| crystal | space group | case | measured | functional | result |
|---|---|---|---|---|---|
| 3R-WS2 | R3m, #160 | - | smallest direct gap 2.06 eV (3R, 77 K, A exciton transition energy, exciton binding not added) | PBE0@PBE | calculated direct band gap 3.038 eV |
| CdZnIn4O8 | F-43m, #216 | - | - | DFT (PBEsol) | Poisson's ratio (Hill) 0.343; aggregate compressional wave velocity V_P 5.585 km/s; shear sound speed (polycrystalline) 2.727 km/s; Debye temperature (elastic) 384.4 K |
| Pt3Ni3Al2 | Pmmm, #47 | +2.4% biaxial strain parallel to (001), zero out-of-plane strain | - | PET-OMat-S (machine-learned potential) | elastic strain energy 18.94 meV/atom; average in-plane stress (tensile positive) 9.009 GPa |
| AlB2N3 | P63mc, #186 | (0001) biaxial strain, ε = +0.5% | - | DFT-LDA | elastic strain energy 0.722 meV/atom; average in-plane stress (tensile positive) 3.523 GPa |